Compound  System  Method  Remark  Result
extra H atom at an interstitial site near the amorphous ZrO2/amorphous Al2O3 interface  0.3 Å into the amorphous Al2O3 from interface 2, bonded to 1 O at charge +1, bonded to 2 Zr at charge -1  r2SCAN  one site in one model; a metastable level in HSE06; the H stays a proton, with its electrons on the stack's own atoms; the same calculation in HSE06 missed its lab check  (0/-1) charge transition level above the a-ZrO2 VBM 1.14 eV
complex of one oxygen vacancy and 2 hydrogen atoms near the a-ZrO2/a-SiO2 interface  0.3 Å into the amorphous ZrO2 from interface 1  HISS  one site in one model; the same calculation in HSE06 missed its lab check  (+2/0) charge transition level above the a-ZrO2 VBM 3.67 eV